| compound | case | theory | remark | highest temperature of the ALD window, scanned from 50 to 400 °C [°C] |
|---|---|---|---|---|
| thermal atomic layer deposition of Ru on Ru(0001) using Ru(hfac)2(CO)2 followed by H2O | doses: 10 Pa for 2 s then 100 Pa for 10 s, with 5 s purges, hfac: hexafluoroacetylacetonate | a mean-field microkinetic model on optB88-vdW//rev-vdW-DF2 (worse than guessing on published processes) | this model missed its lab check; the model has no sink for the precursor's carbon, so any that stays limits growth; no sign that the precursor is stable | 400 |